Computed values

Be2C3 (Pnnm), +3.6% uniaxial strain along [010], other dimensions held / PET-OMAD-S (machine-learned potential) / strain-induced change in total energy 8.340 meV per atom / uniaxial stress (tension positive) 8.978 GPa
CoB (Pnma, #62), -1.6% biaxial strain in the (001) plane / HSE06 hybrid DFT / strain-induced change in total energy 7.008 meV per atom / average in-plane stress (tensile positive) -9.628 GPa
SrPbSn2O6 (R3, #146), +1.6% uniaxial strain along [0001], other dimensions held / SevenNet-0 (machine-learned potential) / strain-induced change in total energy 1.066 meV per atom / uniaxial stress (tension positive) 1.317 GPa
Ti2NbV2Fe (C2/m, #12), -3% biaxial strain in the (100) plane / r2SCAN meta-GGA / strain-induced change in total energy 23.69 meV per atom / average in-plane stress (tensile positive) -8.577 GPa
Bi3AsSe6 (R3m, #160), +2% biaxial strain in the (0001) plane / GFN1-xTB (tight binding) / strain-induced change in total energy 4.932 meV per atom / average in-plane stress (tensile positive) 1.578 GPa
BeCd2ZnTe4 (R3m, #160), +3% biaxial strain in the (0001) plane, other dimensions held / MS0 / strain-induced change in total energy 15.97 meV per atom / average in-plane stress (tensile positive) 2.709 GPa
ZnGeN2 (R-3m, #166), +1% biaxial strain in the (10-10) plane / GGA-PBEsol / strain-induced change in total energy 2.161 meV per atom / average in-plane stress (tensile positive) 4.235 GPa
Sn4GeSi3 (R3m, #160), +4.5% shear strain between [1-100] and [0001] / HSE06 hybrid DFT / strain-induced change in total energy 5.772 meV per atom / shear stress σs 1.494 GPa